Computed values

Formula & Symmetry & Case & Method & Volume [Å³ per atom] \\
\hline
MnVN & I4$_1$md & +1.5% uniaxial strain along [100] & CHGNet 0.3.0 (machine-learned potential) & 10.4 \\